DFT results

Crystal; Space group; System; Theory; Remark; Result
CrMgRb2H6; P-3m1; -; DFT (LDA); -; maximum local spin moment 1.759 Bohr magnetons
Co6Ta2B; Fm-3m; -; DFT-HSE06; -; maximum local spin moment 0.955 Bohr magnetons
Ga2SSeTe; Cm; (010) slab, 5.8 Å slab; DFT-HSE06; -; calculated band gap 2.6 eV
AlCu2Ag; Pmmn; (100) slab, 8.6 Å slab; PBEsol+D3(BJ); -; density of electronic states g(E) within roughly 0.2 eV on either side of the Fermi level 0.380 states/eV per atom
MgZn2Se2Te; Cm; (010) surface, 8.3 Å film; DFT-PBEsol; -; surface energy per unit area 0.4 J/m^2
ZnV4GeC2; P-6m2; sulfur replacing carbon, on 1 of 8 sublattice sites; DFT-r2SCAN; -; density of electronic states g(E) within roughly 0.4 eV on either side of the Fermi level 0.628 states/eV per atom
AlNb2Ta; P4/mmm; -; DFT-PBEsol; doubtful; ⟨vF⟩ 3.488 10⁵ m/s
RhY6Te2; P31m; chlorine replacing tellurium, on 1 of 6 sublattice sites; DFT-r2SCAN; doubtful: the cells may differ in a second way, such as a distortion that only some of them made, so their differences needn't come from the stated change; density of electronic states g(E) within roughly 0.4 eV on either side of the Fermi level 0.880 states/eV per atom
cesium tetrafluoroaurate; C2/m; cobalt replacing gold (site 2 of 2), on 1 of 4 sublattice sites; WC; -; "total spin moment ms of the cell 2 Bohr magnetons; maximum local spin moment 1.726 Bohr magnetons"
B2 MnNi; -; iron replacing manganese, on 1 of 16 sublattice sites; DFT-PBEsol; -; "density of electronic states g(E) within roughly 0.4 eV on either side of the Fermi level 0.871 states/eV per atom; spin polarization near EF -45.86 %; total spin moment ms of the cell 67.9 Bohr magnetons; maximum local spin moment 3.423 Bohr magnetons"
AlTa4C3 MAX phase; -; germanium replacing carbon (site 1 of 2), with 4.17% germanium; DFT-r2SCAN; -; "cell parameter a 3.144 Å; cell parameter along the c axis 24.26 Å; doped-site bond distance d_avg, averaged over the 6 nearest neighbours 2.425 Å; lattice volume change on a per-atom basis 1.611 %"
Sc6IrSb2; P31m; neutral Sb-on-Sc antisite (11-fold site), 27-atom cell, from the pure elements; rev-vdW-DF2; doubtful: it includes the strain energy of another functional's geometry; defect formation enthalpy ΔHf 0.7 eV
CuPd2Fe; I4/mmm; -; DFT-HSE06; doubtful: it includes the strain energy of another functional's geometry; E_f -0.3 eV atom⁻¹
Ag2Mg6Ba; P4/mmm; neutral magnesium on the silver site, supercell size: 36 atoms, reference: pure elements; DFT-r2SCAN; -; defect formation enthalpy ΔHf 0.5 eV
YbPtSb; F-43m; (110) surface, 4.6 Å film; DFT-HSE06; -; density of electronic states g(E) within roughly 0.2 eV on either side of the Fermi level 0.544 states/eV per atom
RaF2; Fm-3m; (110) surface, 9.0 Å film; mBEEF; doubtful: it includes the strain energy of another functional's geometry; surface energy per unit area 0.4 J/m^2
In4NP2As; Cm; (010) slab, 4.0 Å slab; DFT-HSE06; -; calculated band gap 2.5 eV
Co2Sb3; R-3c; (10-11) surface, 10.5 Å film; PET-OMat-S (machine-learned potential); -; surface energy per unit area 1.0 J/m^2
Zn4HgSe2Te3; R3m; (11-20) slab, 6.3 Å slab; r²SCAN+SOC; doubtful: it includes the strain energy of another functional's geometry; surface energy per unit area 0.3 J/m^2
BaHfP2O8; C2/m; As substituting for P, 1 in 6; DFT-HSE06; -; substitution energy 4.1 eV
RhBaSbO6; P312; -; DFT-HSE06; -; "calculated largest energy gap near the Fermi level 1.561 eV; calculated HOMO-LUMO energy gap ΔEHL 1.518 eV; maximum local spin moment 1.158 Bohr magnetons"
B1 indium monoselenide; -; strontium replacing indium, on 1 of 16 sublattice sites; DFT-r2SCAN; -; substitution energy -3.0 eV
Zr2Ba3O6; I4/mmm; neutral oxygen self-interstitial, supercell size: 33 atoms, reference: pure elements; DFT-r2SCAN; doubtful: two programs disagree under PBEsol; defect formation enthalpy ΔHf -4.1 eV
InSbSnS; R3m; mercury replacing indium, on 1 of 8 sublattice sites; DFT-PBEsol; -; calculated HOMO-LUMO energy gap ΔEHL 0.000 eV
IrZr; Cmcm; -; DFT (LDA); -; density of electronic states g(E) within roughly 0.2 eV on either side of the Fermi level 0.387 states/eV per atom
TaZr2Ge6; C222; -; r²SCAN+rVV10; -; volume per atom 17 Å^3/atom
hexagonal gallium phosphide; -; titanium replacing gallium, on 1 of 18 sublattice sites; DFT-r2SCAN; -; "cell parameter a 3.855 Å; cell parameter along the c axis 6.348 Å; doped-site bond distance d_avg, averaged over the 4 nearest neighbours 2.416 Å; lattice volume change on a per-atom basis 0.817 %"
Al4Pt3Sr2Ge; P-4m2; indium replacing germanium, on 1 of 4 sublattice sites; DFT-r2SCAN; doubtful; substitution energy 0.2 eV
MoNb2Ti4; P-1; (001) slab, 12.1 Å slab; PET-OMAD-S (machine-learned potential); -; surface energy per unit area 2.0 J/m^2
Ca3InO; P63/mmc; (11-20) surface, 10.2 Å film; HISS; -; density of electronic states g(E) within roughly 0.2 eV on either side of the Fermi level 0.466 states/eV per atom
Zr8C3N5; Cm; neutral zirconium monovacancy (site 3 of 8), cell size N_atoms = 48; DFT-r2SCAN; -; "mean radial shift ⟨Δr⟩ of the defect's first neighbours (negative if inward) 0.123 Å; largest displacement of a host atom 0.138 Å"
2H-TaSe2; P63/mmc; -; HSE06+D3(BJ); -; density of electronic states g(E) within roughly 0.4 eV on either side of the Fermi level 0.544 states/eV per atom